DFT results

Q: What does revPBE+D3 give for orthorhombic neodymium gallate (Pnma) (remark: the highest of several in any direction)?
A: The LO phonon at Γ is 622 cm⁻¹.

Q: What does DFT (LDA) give for zircon-type thulium phosphate (remark: the highest of several in any direction)?
A: The LO phonon at Γ is 1197 cm⁻¹.

Task: estimate the revPBE+D3 result for tetragonal sodium thiophosphate (remark: the highest of several in any direction).
Answer: LO phonon at Γ 554 cm⁻¹

Task: estimate the PBE0 result for cubic cesium tin(IV) iodide (Fm3̄m) (remark: the highest of several).
Answer: LO phonon at Γ 179 cm⁻¹

Task: estimate the PBE+D3 result for trigonal rubidium iron molybdate (P3̄m1) (remark: D3 may have made this false; the highest of several in any direction).
Answer: LO phonon at Γ 934 cm⁻¹

Q: What does RPBE give for xenotime erbium phosphate (remark: the highest of several in any direction)?
A: The LO phonon at Γ is 1121 cm⁻¹.

Q: What does DFT (LDA) give for xenotime yttrium phosphate (remark: the highest of several in any direction)?
A: The LO phonon at Γ is 1186 cm⁻¹.

Task: estimate the revPBE result for spinel cadmium chromite (Fd3̄m) (remark: the highest of several).
Answer: LO phonon at Γ 606 cm⁻¹

Task: estimate the r2SCAN+rVV10 result for titanium nitride (remark: the same as its TO mode, since it is a metal in this method).
Answer: LO phonon at Γ 531 cm⁻¹

Task: estimate the DFT (r2SCAN) result for K2SO4 (Pnma) (remark: the highest of several in any direction).
Answer: LO phonon at Γ 1189 cm⁻¹

Q: What does BLYP give for monoclinic K₃GdF₆ (P2₁/c) (remark: the highest of several in any direction)?
A: The LO phonon at Γ is 409 cm⁻¹.

Q: What does B3LYP give for zero-dimensional perovskite Cs4PbBr6 (R-3c) (remark: the highest of several in any direction)?
A: The LO phonon at Γ is 117 cm⁻¹.

Task: estimate the DFT-PBE result for Aurivillius-phase strontium bismuth niobate (Cmc2₁) (remark: the highest of several in any direction).
Answer: LO phonon at Γ 843 cm⁻¹

Q: What does DFT (LDA) give for Ruddlesden-Popper strontium orthotitanate (remark: the highest of several in any direction)?
A: The LO phonon at Γ is 754 cm⁻¹.

Task: estimate the revPBE result for orthorhombic potassium triniobate (Cmcm) (remark: the highest of several in any direction).
Answer: LO phonon at Γ 953 cm⁻¹

Task: estimate the vdW-DF3-opt2 result for rock salt europium selenide (remark: the same as its TO mode, since it is a metal in this method).
Answer: LO phonon at Γ 147 cm⁻¹
Measurements on it find a zone-centre LO phonon of 189 cm⁻¹ (cubic, 2 K, IR measurement).

Q: What does r2SCAN+D4 give for 3R-LaCuO₂ (remark: the highest of several in any direction)?
A: The LO phonon at Γ is 705 cm⁻¹.

Task: estimate the HSEsol result for molybdite (molybdenum trioxide) (remark: the highest of several in any direction).
Answer: LO phonon at Γ 1112 cm⁻¹

Task: estimate the HSEsol result for 2H-SnS2 (P-3m1) (remark: the highest of several in any direction).
Answer: LO phonon at Γ 371 cm⁻¹

Task: estimate the DFT-PBEsol result for zinc oxide (remark: the highest of several in any direction).
Answer: LO phonon at Γ 537 cm⁻¹
Measurements on it find a zone-centre LO phonon of 72 meV (wurtzite).

Task: estimate the revPBE result for monoclinic iron phosphorus trisulfide (C2/m) (remark: the highest of several in any direction).
Answer: LO phonon at Γ 561 cm⁻¹

Task: estimate the HSEsol result for calcite-type iron borate (R3̄c) (remark: the highest of several in any direction).
Answer: LO phonon at Γ 1408 cm⁻¹

Task: estimate the r2SCANh result for ferroelectric sodium nitrite (remark: the highest of several in any direction).
Answer: LO phonon at Γ 1437 cm⁻¹

Q: What does hybrid DFT (HSE06) give for xenotime holmium phosphate (remark: the highest of several in any direction)?
A: The LO phonon at Γ is 1205 cm⁻¹.

Task: estimate the BLYP result for α-potassium lutetium tungstate (remark: the highest of several in any direction).
Answer: LO phonon at Γ 889 cm⁻¹

Q: What does HSE06+D3 give for spinel zinc gallate (Fd3̄m) (remark: the highest of several)?
A: The LO phonon at Γ is 696 cm⁻¹.

Task: estimate the revPBE result for scheelite-type lead molybdate (remark: the highest of several in any direction).
Answer: LO phonon at Γ 855 cm⁻¹

Task: estimate the AM05 result for rock salt cobalt(II) oxide (Fm3̄m) (remark: the mean of the levels into which its lower symmetry splits it; the same as its TO mode, since it is a metal in this method).
Answer: LO phonon at Γ 355 cm⁻¹
When it is measured, the zone-centre LO phonon is 552 cm⁻¹ (rock-salt, 298 K, IR reflectance).

Task: estimate the r2SCAN+D4 result for rhombohedral cadmium chloride (R3̄m) (remark: the highest of several in any direction).
Answer: LO phonon at Γ 237 cm⁻¹

Q: What does revPBE give for rock-salt LaS (Fm-3m) (remark: the same as its TO mode, since it is a metal in this method)?
A: The LO phonon at Γ is 244 cm⁻¹.

Task: estimate the r2SCAN+D4 result for β-cesium sulfate (remark: the highest of several in any direction).
Answer: LO phonon at Γ 1154 cm⁻¹

Task: estimate the hybrid DFT (HSE06) result for spinel mercury chromium sulfide (remark: the highest of several).
Answer: LO phonon at Γ 387 cm⁻¹